Calculated properties

With PBEsol, we obtain for the (001) surface of orthorhombic Co5Al3 [Cmmm, #65] a surface energy of 2.39 J/m2.
With r2SCAN+rVV10, we obtain for the (001) surface of tetragonal Li2SrSnTe4 [I-42m, #121] a surface energy of 0.44 J/m2.
With r²SCAN, we obtain for the (120) surface of Nb3Ga [P42/n] a surface energy of 2.14 J/m2.
Calculations on the (1-11) surface of NiGa7Si8O28 [P1] with r²SCAN yield a surface energy of 0.96 J/m2.